Formula  Method  N(E) within ~0.2 eV of EF [states/eV per atom]  Average Fermi velocity [10⁵ m/s]
CdI2-type germanium ditelluride  BEEF-vdW  0.643  9.532